First-principles data

Zr_N in freestanding 1L ZrNCl (β phase) / rev-vdW-DF2 (remark: the same atoms are lower as another defect; such values missed their lab check) / trap level Et − Ev (+/2+) 0.69 eV / trap depth Ec − Et (+/2+) 1.22 eV / absolute (+2/+1) transition level (vacuum level = 0) -6.19 eV
β-Si3N4, nearest-neighbor H_{i}–C_{Si} pair, most favourable atomic arrangement for each defect charge / DD-r2SCAN (remark: not checked against measurements) / trap level Et − Ev (3-/-) 5.22 eV / pressure dependence of the (-1/-3) level above EV, d(ET − EV)/dP 26 meV/GPa / pressure derivative of the (-1/-3) level depth below the conduction-band minimum -12 meV/GPa
V_Mo–V_Se divacancy in free-standing monolayer 2H-MoSe2 / rev-vdW-DF2 (remark: such values missed their lab check) / trap level Et − Ev (0/+) -0.01 eV / donor ionization energy (0/+) 1.50 eV / absolute (+1/0) transition level (vacuum level = 0) -5.54 eV / acceptor ionization energy (-/0) 0.81 eV / trap depth Ec − Et (-/0) 0.68 eV / absolute (0/-1) transition level (vacuum level = 0) -4.72 eV
Sb_S point defect in suspended monolayer 2H-WS2 / HSE (remark: such values missed their lab check) / trap level Et − Ev (0/+) -0.10 eV / donor ionization energy (0/+) 2.46 eV / absolute (+1/0) transition level (vacuum level = 0) -6.21 eV / acceptor ionization energy (-/0) 0.90 eV / trap depth Ec − Et (-/0) 1.47 eV / absolute (0/-1) transition level (vacuum level = 0) -5.22 eV